{"compound": "trititanium aluminide", "space_group": "I4/mmm", "system": "Zn(Al) defect, on 1 of 9 sublattice sites", "method": "PET-OMat-S (machine-learned potential)", "substitutional energy [eV]": 0.53}
{"compound": "Bi2Te3-type indium(III) telluride", "system": "Na(In) defect, on 1 of 14 sublattice sites", "method": "HSE06", "remark": "doubtful: it includes the strain energy of another functional's geometry", "substitutional energy [eV]": 0.13}
{"compound": "Zn3CdS2Te2", "space_group": "Cm", "system": "Ag(Zn) defect (site 6 of 6), on 1 of 12 sublattice sites", "method": "r2SCAN+D3(BJ)-ATM", "substitutional energy [eV]": 1.08}
{"compound": "actinium oxybromide(101)", "space_group": "P4/nmm", "system": "film thickness 11.1 Å", "method": "r2SCAN", "γ_surf [J m⁻²]": 0.84}
{"compound": "RbCrC2O6", "space_group": "R-3", "system": "Ge substituting for C, 1 in 8", "method": "HSE06", "remark": "doubtful: two programs disagree under PBEsol", "substitutional energy [eV]": 1.17}
{"compound": "ReVMo2Te8", "space_group": "Pmm2", "system": "Br(Te) defect (next to 2 Mo and 1 Re), with 6.25% bromine", "method": "r2SCAN", "average DOS within approximately ±0.4 eV of the Fermi level [states/eV per atom]": 0.318, "DOS spin polarization near EF [%]": -23.75, "M_tot per cell [μB]": 2.409, "largest atomic spin magnetic moment [μB]": 1.270}
{"compound": "C54 Al2Ru", "system": "Mg(Al) defect, on 1 of 16 sublattice sites", "method": "r2SCAN+SOC", "theoretical HOMO-LUMO energy gap ΔEHL [eV]": 0.000}
{"compound": "RhNiTa", "space_group": "C2", "method": "HSE06", "remark": "doubtful", "theoretical VBM–CBM gap [eV]": 0.00}
{"compound": "Hf2Sb(001)", "space_group": "I4/mmm", "system": "film thickness 4.7 Å", "method": "HSE06", "electron work function [eV]": 3.55}
{"compound": "ordered Ta0.25Nb0.75Fe3", "space_group": "Im-3m", "method": "SevenNet-0 (machine-learned potential)", "incompressibility [GPa]": 146}
{"compound": "RhV2C(11-20)", "space_group": "P6_3/mmc", "system": "film thickness 4.2 Å", "method": "r2SCAN", "electron work function [eV]": 4.11}
{"compound": "ordered WSe0.5Te1.5", "space_group": "P2/m", "system": "2D slab, 2 ML", "method": "r2SCAN+rVV10", "ionization potential (IP) [eV]": 4.67}
{"compound": "Bi4Pb8I3Br", "space_group": "R-3m", "method": "HSE06", "remark": "doubtful: it includes the strain energy of another functional's geometry", "alloy formation enthalpy from the R-3m parent compounds Pb2BiI and Pb2BiBr [meV per atom]": 2.784}
{"compound": "Mg2Ca6Ba", "space_group": "P4/mmm", "system": "neutral V(Ca) defect (site 3 of 3), supercell size: 36 atoms, reference: pure elements", "method": "PBEsol", "defect formation energy [eV]": 1.08}
{"compound": "Sc4As3Se", "space_group": "Pm-3m", "method": "LDA", "average DOS within approximately ±0.4 eV of the Fermi level [states/eV per atom]": 0.276}
{"compound": "indium monotelluride", "system": "2D slab", "method": "HISS", "theoretical largest energy gap near the Fermi level [eV]": 2.326, "theoretical HOMO-LUMO energy gap ΔEHL [eV]": 2.326}